First-principles data

At the DFT-HSE06 level, cubic ordered Mg₀.₇₅Hg₀.₂₅Se in P4̄3m (remark: doubtful: it includes the strain energy of another functional's geometry) shows an energy of mixing from MgSe and HgSe in the F-43m structure of 4.128 meV/atom.